Calculated properties

When thermal ALD CoSi2 (substrate: CoSi2(110), termination: Co/Si, pulse order: Co(iPr-dad)2, SiH3CH3) (doses: 10 Pa for 2 s then 100 Pa for 10 s, with 5 s purges, iPr-dad: 1,4-diisopropyl-1,4-diazabutadiene) is calculated with a mean-field microkinetic model on RPBE//rev-vdW-DF2 (worse than guessing on published processes) (remark: this model missed its lab check; the model has no sink for the precursor's carbon, so any that stays limits growth; no growth of CoSi2, with solid C favoured; that may be false, as this functional puts deposition too far uphill), the net number of Co atoms deposited per unit area per cycle at 200 °C is 0.00 atoms/nm², the net number of Si atoms deposited per unit area per cycle at 200 °C is 0.00 atoms/nm², the net number of Co atoms deposited per unit area per cycle at 300 °C is 0.00 atoms/nm², the net number of Si atoms deposited per unit area per cycle at 300 °C is 0.00 atoms/nm², the net number of Co atoms deposited per unit area per cycle at 400 °C is 0.00 atoms/nm² and the net number of Si atoms deposited per unit area per cycle at 400 °C is 0.00 atoms/nm².
We ran a mean-field microkinetic model on RPBE//rev-vdW-DF2 (worse than guessing on published processes) on thermal atomic layer deposition of CoAl on Al/Co-terminated CoAl(110) using Co(Me-amd)2 followed by AlI3 and then H2 (doses: 10 Pa for 2 s then 100 Pa for 10 s then 100 Pa for 10 s, with 5 s purges, Me-amd: N,N'-dimethylacetamidinate) (remark: this model missed its lab check; the model has no sink for the precursor's carbon, so any that stays limits growth; no growth of CoAl, with solid AlN favoured; that may be false, as this functional puts deposition too far uphill) and found that its net number of Co atoms deposited per unit area per cycle at 100 °C is 0.031 atoms/nm².
When thermal ALD of Co on Co(0001) from Co(Me-amd)2, then CH3CH2OH (doses: 10 Pa for 2 s then 100 Pa for 10 s, with 5 s purges, Me-amd: N,N'-dimethylacetamidinate) is calculated with a mean-field microkinetic model on r2SCAN+rVV10//rev-vdW-DF2 (worse than guessing on published processes) (remark: this model missed its lab check; the model has no sink for the precursor's carbon, so any that stays limits growth; the precursor may be bound too weakly, as this method favours another spin; saturation is unsure, as dense layers rebuild the surface; no growth of Co, with solid C favoured; that may be false, as this functional puts deposition too far uphill; a gap in growth may be false, as a full layer can jam in the model), the net number of Co atoms deposited per unit area per cycle at 100 °C is 0.0073 atoms/nm², the net number of Co atoms deposited per unit area per cycle at 200 °C is 0.00 atoms/nm², the net number of Co atoms deposited per unit area per cycle at 300 °C is 0.00 atoms/nm² and the net number of Co atoms deposited per unit area per cycle at 400 °C is 0.013 atoms/nm².
We ran a mean-field microkinetic model on optB88-vdW//rev-vdW-DF2 (worse than guessing on published processes) on thermal ALD of CoSi on Co/Si-terminated CoSi(100) from CoCp2, then SiH3N(CH3)2 (doses: 10 Pa for 2 s then 100 Pa for 10 s, with 5 s purges) (remark: this model missed its lab check; growth from the precursor alone may be false; the model has no sink for the precursor's carbon, so any that stays limits growth; self-limited growth, off the film's composition, with solid C favoured) and found that its net number of Co atoms deposited per unit area per cycle at 400 °C is 0.41 atoms/nm² and its net number of Si atoms deposited per unit area per cycle at 400 °C is 0.83 atoms/nm².